Calculated properties

At the DFT-r2SCAN level, Cu1 Ni1 Te3 Zr1 (space group C2/m) shows an absolute local spin moment on Ni including SOC of 0.51 Bohr magnetons.
At the r2SCAN+rVV10 level, Cl6 Cu1 Pt1 (space group C2/m) shows a m_h* along [101] of 0.77 m0 and a m_h* along [10−1] of 1.4 m0.
According to DFT-HSE06, Ag3 F7 Rh1 (space group Cm) has a computed minimum direct band gap of 0.40 eV.
According to r2SCAN shifted to the HSE06 gap, Ga1 Mg2 Na1 S4 (space group I-42m) has a photon energy at which the direct absorption coefficient reaches 1 μm⁻¹ of 4.27 eV, a computed absorption edge offset above E_g of 0.09 eV, a photon energy at which the direct absorption coefficient reaches 10 μm⁻¹ of 5.01 eV, a coefficient of direct absorption for 589 nm light of 0.00 per μm and a theoretical maximum power conversion efficiency of a 0.5 μm thick solar cell from direct absorption of 0.0 %.
According to DFT-r2SCAN, In5 Ru6 Ta1 (space group Cmmm) has a bare plasma frequency ω_pl of 4.22 eV, a root mean square (RMS) electron velocity on the Fermi surface of 4.40 ×10⁵ m/s, a resistivity–mean free path product (ρλ) of 13.2 ×10⁻¹⁶ Ω m², a lowest plasma frequency ω_p of 3.77 eV, a max. plasma freq. of 4.79 eV and a ρλ product along the best axis of 10.9 ×10⁻¹⁶ Ω m².
According to r2SCAN+rVV10, Br15 Pt1 Zr6 (space group Im-3m) has a Fermi-level density of states of 0.49 per eV per atom.
According to DFT-r2SCAN, Cu1 Ir1 Ni1 Sr1 (space group R3m) has a formation enthalpy of -0.15 eV per atom.
At the r2SCAN+U level, Am3 O7 U1 (space group Cmcm) shows an electron effective mass m* of 12.00 m0.
According to r2SCAN+rVV10, Gd1 I1 (space group R-3m) has an I quadrupolar coupling magnitude of 107 MHz and a highest pure quadrupole resonance frequency of iodine of 32.2 MHz.
According to DFT-r2SCAN, La2Mg3Ag2 (space group C2/m) has a C44 of 32.2 GPa, a C55 of 15.8 GPa, a C66 of 24.4 GPa, a C15 of 3.3 GPa, a C25 of -1.2 GPa and a C35 of 0.1 GPa.
According to r2SCAN+rVV10 shifted to the HSE06 gap, Ba2 Sb2 Sn1 (space group Cmc2_1) has a long-wavelength limit of the optical refractive index n_∞ of 3.66, a high-frequency relative permittivity of 13.4, a RI at 589 nm of 4.00, an optical anisotropy Δn in the long-wavelength limit of 0.368, a birefringence at 589 nm of 0.276 and a photon energy at which the direct absorption coefficient reaches 1 μm⁻¹ of 0.86 eV.
At the DFT-r2SCAN level, Bi1 Cu1 Pd2 (space group Fm-3m) shows a Fermi-level density of states of 0.34 per eV per atom.
At the DFT-r2SCAN level, Co3 Fe2 Zn1 (space group Cmmm) shows a ρλ along the worst axis of 13.3 ×10⁻¹⁶ Ω m² and a current spin polarisation P of 95 %.
At the DFT-r2SCAN level, Co2 Ga4 Sc3 (space group C2/m) shows a bare plasma frequency ω_pl of 2.06 eV, a root mean square (RMS) electron velocity on the Fermi surface of 2.28 ×10⁵ m/s, a resistivity–mean free path product (ρλ) of 28.6 ×10⁻¹⁶ Ω m², a lowest plasma frequency ω_p of 1.48 eV, a max. plasma freq. of 2.31 eV and a ρλ product along the best axis of 23.6 ×10⁻¹⁶ Ω m².
At the r2SCAN+U level, Cu3 La1 O12 Pd4 (space group Im-3) shows a μ_0M of 0.17 T and a DOS spin polarization at E_F of -5 %.
According to DFT-r2SCAN, CoNi2 (space group C2/m) has an electron occupation of the 3d subshell per cobalt atom of 7.7, a barycentre of the filled part of the Co 3d band referenced to the Fermi energy of -3.04 eV, an electron occupation of the 3d subshell per nickel atom of 8.8 and a barycentre of the filled part of the Ni 3d band referenced to the Fermi energy of -2.43 eV.